Relaxed structures from a DFT study of S substituting for Al at the coincidence interface of RuAl(110) with O-terminated α-quartz SiO2(0001)

They can include metastable forms and reference structures, such as a clean host or a free molecule. Learned potentials proposed many of the starting structures, and made any amorphous part.

A slab (Al65O72Ru66SSi30, net moment 1.5 μB), relaxed in r2SCAN with the first 38 atoms held:
234
Lattice="0 8.4365 0 -14.9137 0 0 0 0 36.77" pbc="T T F"
Si -7.204 1.386 15.148
Si -12.244 1.448 15.185
Si -4.684 5.603 15.159
Si -9.737 5.685 15.162
Si -14.626 5.866 15.25
Si -2.287 1.564 15.309
O -5.94 1.934 15.997
O -3.353 5.96 16.013
O -13.342 0.714 16.137
O -10.944 1.733 16.104
O -10.786 4.905 16.141
O -5.75 5.009 16.231
O -13.321 6.007 16.181
O -8.534 6.11 16.173
O -8.107 0.61 16.287
O -1.005 1.626 16.315
O -3.445 1.168 16.419
O -0.766 5.387 16.441
Al -2.356 5.418 17.439
Al -5.171 1.172 17.478
Al -14.395 1.254 17.497
Ru -10.044 3.383 17.598
Ru -6.549 3.363 17.613
Al -11.093 0.989 17.743
Al -8.234 5.227 17.739
Al -11.251 5.661 17.727
Ru -9.485 7.542 17.656
Ru -12.856 7.611 17.681
Ru -3.693 7.573 17.708
Al -8.305 1.555 17.815
Ru -0.801 3.388 17.809
Al -14.129 5.356 17.78
Ru -6.838 7.683 17.772
Al -2.236 1.227 17.909
Ru -3.743 3.349 17.896
Al -5.337 5.646 17.859
Ru -0.823 7.485 17.901
Ru -12.723 3.238 17.984
O -13.85 2.84 6.517
O -3.94 2.79 6.521
O -1.363 6.989 6.506
O -8.907 2.719 6.587
O -11.407 6.956 6.598
O -6.419 6.984 6.592
O -14.807 1.985 7.496
O -4.861 2.014 7.596
O -12.312 6.103 7.625
O -2.322 6.219 7.553
O -9.785 1.904 7.67
O -7.322 6.195 7.674
Si -13.893 3.19 8.094
Si -8.886 3.176 8.138
Si -3.903 3.241 8.073
Si -6.386 7.44 8.143
Si -1.371 7.438 8.058
Si -11.425 7.355 8.166
O -2.023 0.368 8.548
O -9.603 4.503 8.648
O -4.53 4.61 8.582
O -12.163 0.23 8.694
O -7.046 0.358 8.65
O -14.596 4.507 8.655
O -2.671 2.878 9.046
O -12.681 2.8 9.083
O -7.621 2.885 9.102
O -10.18 7.028 9.142
O -5.139 7.109 9.113
O -0.158 7.075 9.059
Si -2.125 1.499 9.686
Si -14.579 5.694 9.74
Si -4.608 5.717 9.747
Si -12.166 1.429 9.769
Si -7.103 1.507 9.777
Si -9.633 5.644 9.784
O -10.679 1.659 10.346
O -13.098 5.899 10.35
O -0.686 1.807 10.357
O -8.164 5.87 10.414
O -3.164 5.987 10.425
O -5.652 1.75 10.452
O -3.146 0.977 10.83
O -8.157 1.05 10.916
O -5.643 5.191 10.875
O -13.168 1.053 10.992
O -10.644 5.182 10.966
O -0.664 5.326 10.961
Si -4.581 1.187 11.531
Si -9.639 1.251 11.516
Si -7.1 5.387 11.538
Si -14.645 1.339 11.579
Si -12.116 5.462 11.561
Si -2.138 5.508 11.582
O -5.073 8.214 12.143
O -0.334 0 12.245
O -7.546 3.987 12.212
O -2.605 4.081 12.177
O -10.072 8.299 12.213
O -12.647 4.135 12.305
O -9.653 2.457 12.591
O -12.093 6.667 12.633
O -4.418 2.252 12.74
O -14.619 2.486 12.72
O -7.03 6.535 12.672
O -2.112 6.602 12.782
Si -8.616 3.459 13.312
Si -3.534 3.455 13.337
Si -6.039 7.633 13.307
Si -11.106 7.738 13.321
Si -13.642 3.555 13.438
Si -1.216 7.783 13.425
O -6.902 0.408 13.913
O -11.974 0.524 13.894
O -4.506 4.581 13.928
O -9.375 4.741 13.912
O -14.522 4.74 14.098
O -2.16 0.432 14.164
O -7.921 2.687 14.529
O -5.181 6.995 14.503
O -10.321 7.054 14.542
O -12.827 2.854 14.633
O -2.597 2.951 14.568
O -0.221 7.22 14.566
Ru -12.732 1.354 19.648
Ru -6.72 1.248 19.703
Ru -3.726 5.443 19.715
Ru -9.723 5.492 19.737
Ru -0.832 5.543 19.741
Ru -0.734 1.233 19.794
Ru -9.74 1.259 19.776
Ru -3.824 1.291 19.784
Al -8.243 3.376 19.761
Al -5.327 3.401 19.85
Ru -12.699 5.441 19.759
Ru -6.782 5.498 19.777
Al -11.22 7.583 19.754
Al -5.241 7.584 19.803
Al -14.32 3.423 19.93
Al -11.102 3.402 19.912
Al -2.232 3.352 19.896
Al -14.137 7.594 19.855
Al -8.259 7.599 19.859
Al -2.348 7.638 19.881
Al -8.214 1.249 21.875
Al -14.184 1.267 21.911
Al -11.237 1.278 21.888
Al -5.291 1.275 21.914
Al -2.284 1.258 21.894
Ru -12.709 3.381 21.924
Ru -9.694 3.367 21.942
Ru -6.778 3.381 21.901
Ru -3.781 3.367 21.923
Al -14.219 5.491 21.889
Al -11.201 5.478 21.895
Al -8.254 5.503 21.902
Al -5.249 5.475 21.874
Al -2.295 5.491 21.915
Ru -12.692 7.593 21.895
Ru -9.745 7.602 21.91
Ru -6.74 7.586 21.925
Ru -3.794 7.594 21.925
Ru -0.782 7.593 21.912
Ru -0.798 3.374 21.971
Ru -12.717 1.247 24.021
Ru -9.723 1.28 24.013
Ru -6.759 1.258 24.028
Ru -3.772 1.259 24.015
Ru -0.788 1.263 24.01
Al -14.163 3.375 24.035
Al -11.236 3.377 24.023
Al -8.212 3.379 24.049
Al -5.295 3.368 24.008
Al -2.298 3.376 24.035
Ru -12.721 5.505 24.006
Ru -9.72 5.473 24.027
Ru -6.743 5.492 24.019
Ru -3.789 5.489 24.018
Ru -0.789 5.487 24.011
Al -14.223 7.595 24.019
Al -11.21 7.595 24.02
Al -8.259 7.592 24.041
Al -2.273 7.589 24.026
Al -5.26 7.599 24.054
Al -11.22 1.27 26.034
Al -11.24 5.486 26.019
Al -8.231 1.234 26.09
Al -14.229 1.289 26.095
Al -5.253 1.258 26.12
Al -2.276 1.254 26.102
Ru -3.816 3.377 26.092
Ru -0.754 3.376 26.103
Al -14.219 5.468 26.08
Al -8.215 5.508 26.104
Al -5.265 5.473 26.146
Al -2.286 5.488 26.105
Ru -12.631 3.374 26.25
Ru -9.686 3.379 26.242
Ru -6.81 3.378 26.206
Ru -12.772 7.601 26.227
Ru -9.824 7.593 26.243
Ru -6.745 7.579 26.175
Ru -3.737 7.576 26.155
Ru -0.736 7.6 26.201
Al -2.3 3.387 27.981
Ru -9.775 1.209 28.136
Ru -12.676 1.352 28.137
Ru -12.681 5.42 28.128
Ru -9.808 5.564 28.112
Al -5.258 3.335 28.184
Al -14.332 3.381 28.241
Ru -0.8 5.507 28.234
Al -8.149 7.58 28.236
Al -5.214 7.631 28.182
Ru -6.764 1.29 28.256
Ru -3.727 1.281 28.324
Ru -0.808 1.257 28.278
Al -2.267 7.582 28.253
Ru -6.713 5.433 28.356
Ru -3.781 5.431 28.396
Ru -14.081 7.607 28.437
Ru -10.956 3.385 28.499
Ru -8.381 3.396 28.459
Ru -11.494 7.608 28.465
S -5.261 6.17 30.04
Al -5.271 1.091 30.123
Al -14.129 1.209 30.149
Al -14.138 5.56 30.134
Al -8.34 1.355 30.16
Al -2.24 1.966 30.212
Ru -12.746 3.382 30.206
Al -2.071 4.757 30.201
Al -8.456 5.351 30.161
Ru -9.694 7.596 30.205
Al -11.229 1.254 30.269
Al -11.265 5.531 30.266

A slab (Al65O72Ru66SSi30, net moment 1.9 μB), relaxed in r2SCAN with the first 38 atoms held:
234
Lattice="0 8.4365 0 -14.9137 0 0 0 0 36.77" pbc="T T F"
Si -7.204 1.386 15.148
Si -12.244 1.448 15.185
Si -4.684 5.603 15.159
Si -9.737 5.685 15.162
Si -14.626 5.866 15.25
Si -2.287 1.564 15.309
O -5.94 1.934 15.997
O -3.353 5.96 16.013
O -13.342 0.714 16.137
O -10.944 1.733 16.104
O -10.786 4.905 16.141
O -5.75 5.009 16.231
O -13.321 6.007 16.181
O -8.534 6.11 16.173
O -8.107 0.61 16.287
O -1.005 1.626 16.315
O -3.445 1.168 16.419
O -0.766 5.387 16.441
Al -2.356 5.418 17.439
Al -5.171 1.172 17.478
Al -14.395 1.254 17.497
Ru -10.044 3.383 17.598
Ru -6.549 3.363 17.613
Al -11.093 0.989 17.743
Al -8.234 5.227 17.739
Al -11.251 5.661 17.727
Ru -9.485 7.542 17.656
Ru -12.856 7.611 17.681
Ru -3.693 7.573 17.708
Al -8.305 1.555 17.815
Ru -0.801 3.388 17.809
Al -14.129 5.356 17.78
Ru -6.838 7.683 17.772
Al -2.236 1.227 17.909
Ru -3.743 3.349 17.896
Al -5.337 5.646 17.859
Ru -0.823 7.485 17.901
Ru -12.723 3.238 17.984
O -13.851 2.839 6.516
O -3.94 2.79 6.52
O -1.364 6.989 6.504
O -8.907 2.719 6.586
O -11.407 6.955 6.597
O -6.419 6.984 6.591
O -14.807 1.984 7.496
O -4.861 2.014 7.595
O -12.311 6.102 7.625
O -2.321 6.218 7.552
O -9.785 1.904 7.669
O -7.321 6.194 7.673
Si -13.894 3.19 8.094
Si -8.885 3.176 8.137
Si -3.903 3.24 8.072
Si -6.386 7.44 8.142
Si -1.37 7.438 8.057
Si -11.424 7.354 8.165
O -2.023 0.367 8.548
O -9.602 4.503 8.648
O -4.53 4.61 8.582
O -12.162 0.229 8.693
O -7.046 0.357 8.65
O -14.596 4.506 8.655
O -2.671 2.877 9.045
O -12.681 2.799 9.082
O -7.62 2.885 9.1
O -10.179 7.028 9.141
O -5.139 7.108 9.112
O -0.158 7.075 9.058
Si -2.125 1.498 9.686
Si -14.579 5.693 9.739
Si -4.608 5.717 9.746
Si -12.166 1.428 9.768
Si -7.102 1.506 9.776
Si -9.632 5.644 9.783
O -10.678 1.659 10.346
O -13.098 5.898 10.349
O -0.686 1.807 10.356
O -8.163 5.869 10.413
O -3.164 5.987 10.425
O -5.652 1.75 10.45
O -3.145 0.978 10.83
O -8.156 1.051 10.915
O -5.642 5.191 10.874
O -13.168 1.053 10.991
O -10.643 5.183 10.965
O -0.664 5.326 10.96
Si -4.581 1.187 11.531
Si -9.639 1.252 11.515
Si -7.1 5.387 11.538
Si -14.644 1.339 11.578
Si -12.116 5.462 11.56
Si -2.138 5.508 11.582
O -5.073 8.215 12.142
O -0.334 0.001 12.245
O -7.545 3.987 12.212
O -2.606 4.081 12.176
O -10.071 8.3 12.213
O -12.646 4.136 12.306
O -9.652 2.458 12.59
O -12.093 6.668 12.631
O -4.419 2.253 12.739
O -14.619 2.487 12.718
O -7.029 6.535 12.671
O -2.111 6.603 12.781
Si -8.616 3.459 13.312
Si -3.534 3.455 13.337
Si -6.039 7.633 13.307
Si -11.106 7.739 13.321
Si -13.642 3.555 13.438
Si -1.216 7.783 13.425
O -6.902 0.408 13.913
O -11.974 0.524 13.895
O -4.505 4.581 13.928
O -9.375 4.741 13.912
O -14.522 4.74 14.098
O -2.161 0.431 14.164
O -7.92 2.687 14.529
O -5.181 6.995 14.502
O -10.321 7.054 14.541
O -12.827 2.853 14.633
O -2.596 2.951 14.567
O -0.221 7.22 14.565
Ru -12.732 1.353 19.647
Ru -6.72 1.249 19.702
Ru -3.727 5.443 19.716
Ru -9.722 5.492 19.737
Ru -0.832 5.543 19.741
Ru -0.734 1.232 19.794
Ru -9.74 1.259 19.776
Ru -3.824 1.292 19.785
Al -8.244 3.375 19.759
Al -5.326 3.401 19.849
Ru -12.699 5.44 19.758
Ru -6.782 5.498 19.776
Al -11.22 7.583 19.753
Al -5.241 7.585 19.804
Al -14.32 3.422 19.929
Al -11.103 3.402 19.913
Al -2.232 3.352 19.894
Al -14.137 7.593 19.855
Al -8.257 7.599 19.859
Al -2.35 7.637 19.882
Al -8.212 1.246 21.875
Al -14.185 1.266 21.91
Al -11.237 1.278 21.887
Al -5.292 1.277 21.915
Al -2.286 1.257 21.895
Ru -12.711 3.38 21.924
Ru -9.692 3.366 21.942
Ru -6.781 3.382 21.898
Ru -3.781 3.369 21.921
Al -14.22 5.491 21.888
Al -11.202 5.477 21.894
Al -8.251 5.505 21.903
Al -5.249 5.475 21.873
Al -2.296 5.492 21.916
Ru -12.691 7.592 21.893
Ru -9.746 7.601 21.909
Ru -6.737 7.588 21.928
Ru -3.796 7.596 21.928
Ru -0.782 7.593 21.911
Ru -0.799 3.374 21.971
Ru -12.718 1.246 24.018
Ru -9.721 1.28 24.012
Ru -6.758 1.265 24.032
Ru -3.774 1.267 24.019
Ru -0.79 1.264 24.009
Al -14.168 3.374 24.036
Al -11.237 3.375 24.023
Al -5.297 3.367 24.011
Al -2.297 3.376 24.039
Ru -12.723 5.503 24.005
Ru -9.721 5.47 24.023
Ru -6.739 5.48 24.02
Ru -3.789 5.48 24.02
Ru -0.79 5.486 24.011
Al -14.222 7.594 24.016
Al -11.211 7.593 24.018
Al -8.256 7.589 24.037
Al -2.273 7.59 24.023
Al -8.21 3.378 24.053
Al -5.261 7.597 24.052
Al -11.224 1.269 26.03
Al -11.239 5.481 26.014
Al -8.224 1.235 26.093
Al -14.227 1.286 26.092
Al -5.259 1.255 26.133
Al -2.275 1.254 26.104
Ru -3.825 3.379 26.103
Ru -0.76 3.372 26.11
Al -14.223 5.462 26.079
Al -8.217 5.515 26.096
Al -2.286 5.493 26.109
Ru -3.73 7.58 26.14
Ru -12.635 3.372 26.247
Ru -9.683 3.374 26.235
Ru -6.809 3.388 26.233
Al -5.261 5.495 26.153
Ru -12.772 7.595 26.227
Ru -9.831 7.596 26.234
Ru -6.75 7.581 26.161
Ru -0.73 7.597 26.197
Al -2.318 3.39 27.982
Ru -9.776 1.198 28.127
Ru -12.675 1.343 28.134
Ru -12.678 5.416 28.122
Ru -9.805 5.554 28.098
Al -5.248 3.326 28.193
Al -14.322 3.374 28.241
Ru -0.798 5.492 28.239
Al -8.154 7.564 28.222
Al -5.207 7.624 28.164
Ru -3.713 1.246 28.333
Ru -6.767 1.257 28.283
Ru -0.805 1.254 28.277
Al -2.245 7.571 28.254
Ru -8.4 3.378 28.447
Ru -6.704 5.48 28.363
Ru -3.772 5.502 28.408
Ru -14.081 7.603 28.433
Ru -10.963 3.376 28.49
Ru -11.485 7.6 28.459
Al -14.129 1.204 30.145
Al -5.247 1.439 30.139
S -5.254 4.797 30.061
Al -14.128 5.559 30.128
Al -8.37 1.417 30.167
Al -2.221 1.997 30.214
Ru -12.742 3.378 30.209
Al -2.069 4.74 30.213
Al -8.471 5.299 30.152
Ru -9.661 7.583 30.196
Al -11.234 1.231 30.261
Al -11.261 5.535 30.254
